HfNAt, atomically thin sheet / DFT (r2SCAN) / lattice parameter a 3.766 Å / b 4.113 Å / height difference Δz between the highest and lowest atoms 6.400 Å
Fe5Al8 [I-43m] / DFT (r2SCAN) / lattice parameter a 8.776 Å
AlAg [P4/mmm] / DFT (r2SCAN) / lattice parameter a 2.843 Å / cell length c 16.44 Å / crystallographic density Dx 6.743 g cm⁻³ / ⟨dNN⟩ 2.830 Å / minimum distance between any two atoms 2.818 Å
V2MoGe2 [P4/mbm] / DFT (r2SCAN) / lattice parameter a 6.588 Å / cell length c 3.307 Å / crystallographic density Dx 7.938 g cm⁻³ / ⟨dNN⟩ 2.505 Å / average distance from V to its 6 nearest neighbors 2.553 Å
CuAu₃Ba₂As₄ [C222], Li atom occupying an Au lattice site (5-fold site), 1 of 9 replaced / DFT (r2SCAN) / lattice parameter a 6.521 Å / b 6.535 Å / cell length c 10.49 Å / average bond length at the dopant site (5 nearest neighbors) 2.599 Å / ΔV_atom/V_atom -0.802 %
Bi₂Zr₆As [P31m], In atom occupying a Bi lattice site, 1 of 6 replaced / DFT (r2SCAN) / lattice parameter a 7.704 Å / cell length c 3.928 Å / average bond length at the dopant site (9 nearest neighbors) 3.034 Å / ΔV_atom/V_atom -0.516 %
V₂Hf₂C₃ [C2/m] / DFT (r2SCAN) / lattice parameter a 10.71 Å / b 3.151 Å / cell length c 5.258 Å
LaCo3CuC [P6/mmm], Ge substituting for C, 1 in 6 / DFT (r2SCAN) / lattice parameter a 5.180 Å / cell length c 6.736 Å / average bond length at the dopant site (6 nearest neighbors) 2.214 Å / ΔV_atom/V_atom 4.124 %